{"compound": "Nb4Mo2C5", "space_group": "C2/m, no. 12", "method": "DFT-r2SCAN", "enthalpy of formation [eV per atom]": -0.44}
{"compound": "MgVO2", "space_group": "Fd-3m, no. 227", "method": "r2SCAN+U", "enthalpy of formation [eV per atom]": -2.59}